## (1 0 -1) CaV2O6 surface in No. 12
r2SCAN meta-GGA results
E_vac − E_VBM: 6.8 eV